{"compound": "gallium(III) antimonide (GaSb)", "system": "Se dopant on a Sb site (Se_Sb), with 6.25% selenium", "method": "PBE", "computed occupied-unoccupied gap [eV]": 0.000}
{"compound": "Ga4Al2As5N", "space_group": "Pm", "method": "PBEsol", "computed occupied-unoccupied gap [eV]": 0.000}
{"compound": "Mo2S2SeTe", "space_group": "No. 156", "method": "HSE06", "computed occupied-unoccupied gap [eV]": 0.019}
{"compound": "chromium difluoride (CrF2)", "space_group": "No. 14", "system": "O dopant on a F site (O_F), 12.5% O doping, -1.2% biaxial strain in the (100) plane", "method": "PBE", "computed occupied-unoccupied gap [eV]": 0.146}
{"compound": "Mo4S2Se5Te", "space_group": "No. 156", "system": "Cl dopant on a Se site (Cl_Se) (site 4 of 5), with 20% chlorine", "method": "HSE06", "remark": "doubtful: the moment doesn't fit the electron count, so bands are partly filled on this k-mesh", "computed occupied-unoccupied gap [eV]": 0.000, "total spin magnetic moment of the cell [Bohr magnetons]": 0.605, "largest atomic spin magnetic moment [Bohr magnetons]": 0.533}
{"compound": "SrZn2As2", "space_group": "P-3m1", "system": "Te substituting for As, 1 in 12", "method": "LDA", "computed occupied-unoccupied gap [eV]": 0.000}
{"compound": "Sn3TiS8", "space_group": "No. 166", "system": "neutral missing S atom (v_S) (next to 3 Sn), supercell of 24 atoms", "method": "PBEsol", "computed occupied-unoccupied gap [eV]": 0.111}
{"compound": "WMoSi4", "space_group": "P2", "method": "WC", "computed occupied-unoccupied gap [eV]": 0.000}
{"compound": "TaPO5", "space_group": "No. 15", "system": "Sn dopant on a P site (Sn_P), on 1 of 4 sublattice sites", "method": "mBJ", "computed occupied-unoccupied gap [eV]": 4.090}
{"compound": "Cd8SSe4Te3", "space_group": "No. 156", "system": "Au dopant on a Cd site (Au_Cd) (site 7 of 8), with 12.5% gold", "method": "HSEsol", "computed occupied-unoccupied gap [eV]": 0.000}
{"compound": "RuSbAs", "space_group": "No. 31", "system": "Mn dopant on a Ru site (Mn_Ru), -1% biaxial strain in the (010) plane (indexed on the ordered cell), 25% Mn doping", "method": "mBJ", "remark": "doubtful: the moment doesn't fit the electron count, so bands are partly filled on this k-mesh", "computed occupied-unoccupied gap [eV]": 0.000}
{"compound": "SnGe2Si2", "space_group": "No. 8", "system": "P dopant on a Si site (P_Si) (site 3 of 4), on 1 of 12 sublattice sites", "method": "LDA", "computed occupied-unoccupied gap [eV]": 0.000}
{"compound": "CuAu-ordered GaInSb2", "system": "neutral Ga-on-Sb antisite defect (Ga_Sb), supercell of 32 atoms", "method": "PBE+D3(BJ)", "computed occupied-unoccupied gap [eV]": 0.000}
{"compound": "Al3NP2", "space_group": "C222", "method": "AM05", "computed occupied-unoccupied gap [eV]": 0.000}
{"compound": "SnGeSeTe", "space_group": "Pmm2", "system": "under -0.75% of biaxial strain in the (001) plane (on the ordered crystal's own axes)", "method": "PBE", "computed occupied-unoccupied gap [eV]": 0.000}
{"compound": "CuInSe2", "space_group": "P-4m2", "system": "Sn substituting for In, 1 in 8", "method": "WC", "computed occupied-unoccupied gap [eV]": 0.000}